Computed values

Within HSE, interstitial C in 4H-SiC [P63mc] (4H polytype, charge +1, spin 1/2, about C1 symmetry) is found to have a N↑ − N↓ summed over all C atoms of 0.84 electrons and a N↑ − N↓ summed over all Si atoms of 0.16 electrons.